With PBEsol (partly with r2SCAN force constants) + T-matrix and Boltzmann transport, we obtain for a Gd-on-Si substitution in 4H-SiC in P63mc, No. 186 (1×10²⁰ cm⁻³ defects of charge -1 on quasi-cubic Si sites of the 4H lattice, ignoring scattering by free carriers) (remark: the same calculation in r2SCAN missed its lab check on dopants that give free carriers; from a small supercell, whose images affect the defect strongly) a mean phonon-defect scattering rate τ⁻¹ at 2 THz from the mass perturbation V_M alone of 2.6 ns⁻¹, a mean phonon-defect scattering rate τ⁻¹ at 3 THz from the mass perturbation V_M alone of 28 ns⁻¹, a mean phonon-defect scattering rate τ⁻¹ at 4 THz from the mass perturbation V_M alone of 370 ns⁻¹, a mean phonon-defect scattering rate τ⁻¹ at 6 THz from the mass perturbation V_M alone of 140 ns⁻¹, a mean phonon-defect scattering rate τ⁻¹ at 8 THz from the mass perturbation V_M alone of 61 ns⁻¹ and a mean phonon-defect scattering rate τ⁻¹ at 12 THz from the mass perturbation V_M alone of 67 ns⁻¹.

Calculations on a vanadium-on-Si substitution in zinc-blende Ge0.5Si0.5 (modeled as ordered, net defect charge -1 e, 2S = 2, defects at 1 × 10²⁶ m⁻³, scattering by free carriers omitted) with PBEsol (partly with r2SCAN force constants) + T-matrix and Boltzmann transport (remark: the same calculation in r2SCAN missed its lab check on dopants that give free carriers; leaves out scattering by the defect's spin or reorientation; from a small supercell, whose images affect the defect strongly; the real, disordered material conducts heat much less well) yield a mean phonon-defect scattering rate τ⁻¹ at 0.5 THz from the mass perturbation V_M alone of 0.0012 ns⁻¹, a mean phonon-defect scattering rate τ⁻¹ at 1 THz from the mass perturbation V_M alone of 0.022 ns⁻¹, a mean phonon-defect scattering rate τ⁻¹ at 1.5 THz from the mass perturbation V_M alone of 0.14 ns⁻¹, a mean phonon-defect scattering rate τ⁻¹ at 2 THz from the mass perturbation V_M alone of 0.93 ns⁻¹, a mean phonon-defect scattering rate τ⁻¹ at 3 THz from the mass perturbation V_M alone of 6.2 ns⁻¹ and a mean phonon-defect scattering rate τ⁻¹ at 4 THz from the mass perturbation V_M alone of 3.8 ns⁻¹.

With r2SCAN + T-matrix and Boltzmann transport, we obtain for Y on a lattice site in Si (defect charge +1, Y in a relaxed off-site position, scattering by free carriers excluded, 1e20 defects per cm³) (remark: this method missed its lab check on dopants that give free carriers; rough, as its electronic state depends on the k-points; sensitive to a small gap between the defect's levels) a mean phonon-defect scattering rate τ⁻¹ at 1 THz from the mass perturbation V_M alone of 0.14 ns⁻¹, a mean phonon-defect scattering rate τ⁻¹ at 1.5 THz from the mass perturbation V_M alone of 0.87 ns⁻¹, a mean phonon-defect scattering rate τ⁻¹ at 2 THz from the mass perturbation V_M alone of 4.0 ns⁻¹, a mean phonon-defect scattering rate τ⁻¹ at 3 THz from the mass perturbation V_M alone of 110 ns⁻¹, a mean phonon-defect scattering rate τ⁻¹ at 4 THz from the mass perturbation V_M alone of 94 ns⁻¹ and a mean phonon-defect scattering rate τ⁻¹ at 6 THz from the mass perturbation V_M alone of 49 ns⁻¹.

With r2SCAN + T-matrix and Boltzmann transport, we obtain for In on Al's site in alpha-Al2O3 in R-3c (neutral, 1e20 defects/cm³) (remark: this method missed its lab check) a mean phonon-defect scattering rate τ⁻¹ at 2 THz from the mass perturbation V_M alone of 1.0 ns⁻¹, a mean phonon-defect scattering rate τ⁻¹ at 3 THz from the mass perturbation V_M alone of 8.7 ns⁻¹, a mean phonon-defect scattering rate τ⁻¹ at 4 THz from the mass perturbation V_M alone of 75 ns⁻¹, a mean phonon-defect scattering rate τ⁻¹ at 6 THz from the mass perturbation V_M alone of 160 ns⁻¹, a mean phonon-defect scattering rate τ⁻¹ at 8 THz from the mass perturbation V_M alone of 79 ns⁻¹ and a mean phonon-defect scattering rate τ⁻¹ at 12 THz from the mass perturbation V_M alone of 42 ns⁻¹.

Calculations on a Ti-on-Al substitution in AlN (net charge +1 per defect, number density 1 x 10^20/cm^3, scattering by free charge carriers excluded) with r2SCAN + T-matrix and Boltzmann transport (remark: this method missed its lab check on dopants that give free carriers) yield a mean phonon-defect scattering rate τ⁻¹ at 2 THz from the mass perturbation V_M alone of 0.073 ns⁻¹, a mean phonon-defect scattering rate τ⁻¹ at 3 THz from the mass perturbation V_M alone of 0.43 ns⁻¹, a mean phonon-defect scattering rate τ⁻¹ at 4 THz from the mass perturbation V_M alone of 1.7 ns⁻¹, a mean phonon-defect scattering rate τ⁻¹ at 6 THz from the mass perturbation V_M alone of 21 ns⁻¹, a mean phonon-defect scattering rate τ⁻¹ at 8 THz from the mass perturbation V_M alone of 42 ns⁻¹ and a mean phonon-defect scattering rate τ⁻¹ at 12 THz from the mass perturbation V_M alone of 32 ns⁻¹.

With PBEsol (partly with r2SCAN force constants) + T-matrix and Boltzmann transport, we obtain for Ir on a lattice site in C in Fd-3m, No. 227 (net charge +1 per defect, number density 1 x 10^20/cm^3, scattering by free charge carriers excluded) (remark: the same calculation in r2SCAN missed its lab check on dopants that give free carriers; from a small supercell, whose images affect the defect strongly) a mean phonon-defect scattering rate τ⁻¹ at 4 THz from the mass perturbation V_M alone of 35 ns⁻¹, a mean phonon-defect scattering rate τ⁻¹ at 6 THz from the mass perturbation V_M alone of 1500 ns⁻¹, a mean phonon-defect scattering rate τ⁻¹ at 8 THz from the mass perturbation V_M alone of 190 ns⁻¹, a mean phonon-defect scattering rate τ⁻¹ at 12 THz from the mass perturbation V_M alone of 70 ns⁻¹, a mean phonon-defect scattering rate τ⁻¹ at 16 THz from the mass perturbation V_M alone of 54 ns⁻¹ and a mean phonon-defect scattering rate τ⁻¹ at 24 THz from the mass perturbation V_M alone of 80 ns⁻¹.

Calculations on a Ti-on-B substitution in cubic BAs (charge-neutral, 1 unpaired spin, Ti relaxed off-center to an interstitial-like position next to a vacancy, 1 × 10²⁰ defects per cm³) with r2SCAN + T-matrix and Boltzmann transport (remark: this method missed its lab check; leaves out scattering by the defect's spin or reorientation; rough, as its electronic state depends on the k-points) yield a mean phonon-defect scattering rate τ⁻¹ at 1.5 THz from the mass perturbation V_M alone of 0.059 ns⁻¹, a mean phonon-defect scattering rate τ⁻¹ at 2 THz from the mass perturbation V_M alone of 0.21 ns⁻¹, a mean phonon-defect scattering rate τ⁻¹ at 3 THz from the mass perturbation V_M alone of 1.5 ns⁻¹, a mean phonon-defect scattering rate τ⁻¹ at 4 THz from the mass perturbation V_M alone of 9.8 ns⁻¹, a mean phonon-defect scattering rate τ⁻¹ at 6 THz from the mass perturbation V_M alone of 12 ns⁻¹ and a mean phonon-defect scattering rate τ⁻¹ at 8 THz from the mass perturbation V_M alone of 4.6 ns⁻¹.

With r2SCAN + T-matrix and Boltzmann transport, we obtain for Mg on Ga's site in zinc-blende GaAs in F-43m (charge -1, no free-carrier scattering, 1e20 defects/cm³) (remark: this method missed its lab check on dopants that give free carriers) a mean phonon-defect scattering rate τ⁻¹ at 0.5 THz from the mass perturbation V_M alone of 0.0046 ns⁻¹, a mean phonon-defect scattering rate τ⁻¹ at 1 THz from the mass perturbation V_M alone of 0.082 ns⁻¹, a mean phonon-defect scattering rate τ⁻¹ at 1.5 THz from the mass perturbation V_M alone of 0.53 ns⁻¹, a mean phonon-defect scattering rate τ⁻¹ at 2 THz from the mass perturbation V_M alone of 3.2 ns⁻¹, a mean phonon-defect scattering rate τ⁻¹ at 3 THz from the mass perturbation V_M alone of 24 ns⁻¹ and a mean phonon-defect scattering rate τ⁻¹ at 4 THz from the mass perturbation V_M alone of 5.2 ns⁻¹.